Within PBEsol ΔSCF on r²SCAN+rVV10 geometries, a surface Ta atom (bonded to 10 Ta, and to 2 Si of the adsorbate; 0.1 Å below the adsorbate-free surface's top heavy atom) beside reacted Si2Cl6 (split into ClSi (on Ta), 5 × Cl (on Ta) and Si (on Ta)) on bare Ta(110) (coverage 0.81 per nm²) (remark: its lab check passed, but had no case like this; other products may be lower) is found to have a BE(Ta 4f7/2) relative to the Fermi edge with single-line experimental calibration of 21.43 eV and a Ta 4f7/2 core-level shift with respect to the substrate line of -0.13 eV.